Simulation summary

Within rev-vdW-DF2, NiFeCl4 (C2/m) is found to have a maximum local spin moment of 3.543 μB.
Within PBE, V2Ti6C5 (R-3m) is found to have a maximum local spin moment of 0.000 μB.
Mg4VN4 (P-43m) (spins alternating (110) planes) was studied in PBEsol, where its maximum local spin moment equals 0.826 μB and its ΔE with respect to the FM-initialized state equals 52.77 meV per V atom.
As measured, FeNaO2 (β, Pna21) has an ordered moment of 4.2 μB (for Fe, 290 K). FeNaO2 (C2/m) was studied in r2SCAN, where its maximum local spin moment equals 4.078 μB.